DFT results

## tetragonal CsTa2O5F [I-4m2]
HSE results
calculated band-gap energy: 5.14 eV

## Ba<sub>2</sub>Sr<sub>3</sub>NiCu<sub>4</sub> [Cmcm, no. 63], (010) surface plane
r²SCAN results
surface formation energy: 0.29 J/m²

## Ba<sub>3</sub>MgAu<sub>4</sub> [Cmcm, no. 63]
r²SCAN results
bulk modulus K: 39 GPa

## Mn<sub>2</sub>Co<sub>3</sub>Ga [P-3m1, no. 164], (10-14) surface plane
r²SCAN results
workfunction: 4.44 eV

## In<sub>2</sub>WO<sub>6</sub> [P2<sub>1</sub>2<sub>1</sub>2<sub>1</sub>, no. 19], (010) surface plane
r²SCAN results
surface formation energy: 1.17 J/m²

## Rb<sub>8</sub>AuMo<sub>8</sub>Sb<sub>7</sub>O<sub>48</sub> [C2, no. 5], (021) surface plane
r²SCAN results
remark: perhaps lowered by a distortion
surface formation energy: 0.78 J/m²

## CaSn<sub>3</sub>F<sub>12</sub> [P1, no. 1]
HSE results
calculated direct gap E<sub>g</sub>^dir: 4.99 eV
calculated energy gap including spin-orbit interaction: 4.69 eV

## KGa<sub>2</sub>Mo<sub>6</sub>N<sub>9</sub> [P-6, no. 174]
r²SCAN results
electronic DOS g(E<sub>F</sub>): 0.11 per eV per atom

## CuBe<sub>3</sub>AlO<sub>5</sub> [P6<sub>3</sub>mc, no. 186]
r²SCAN results
ΔE<sub>f</sub>: -2.70 eV per atom

## NiPd<sub>3</sub>Cu<sub>2</sub>In<sub>2</sub> [Fmmm, no. 69], (101) surface plane, non-spin-polarized
r²SCAN results
surface formation energy: 1.45 J/m²

## AgBi<sub>2</sub>O<sub>6</sub> [P4<sub>2</sub>/mnm, no. 136], (213) surface plane
GGA-PBEsol results
surface formation energy: 0.67 J/m²

## orthorhombic YFeO3 [Pnma], (121) surface
r²SCAN+U results
ionization potential (IP): 6.02 eV

## Rb<sub>3</sub>PO<sub>4</sub> [Pmmn, no. 59]
r²SCAN results
ΔE<sub>f</sub>: -2.34 eV per atom

## LaIr<sub>3</sub> [R-3m, no. 166]
revTPSS results
mean atomic volume: 18.1 Å^3/atom

## Bi<sub>3</sub>In<sub>2</sub>Ga<sub>3</sub>O<sub>12</sub> [Ia-3d, no. 230]
r²SCAN results
modulus of elasticity in shear: 61 GPa
tensile modulus: 160 GPa

## Ba<sub>5</sub>O<sub>4</sub> [I4/m, no. 87]
r²SCAN results
mean surface energy of the equilibrium morphology: 0.31 J/m²
largest {hkl} Wulff area fraction: 26 %
degree of flatness of the equilibrium particle shape: 1.09
degree of elongation of the equilibrium particle shape: 1
sphericity (Wulff construction): 0.92
formation energy of a 5 nm nanoparticle: -2.325 eV per atom